HSE06 gives Sc2CoRu2Ir (No. 12) (remark: doubtful: the reference from which the result counts may be unsound) an energy of mixing from Sc2Ru3Ir and Sc2Co3Ir in the R-3m structure of -193.1 meV/atom.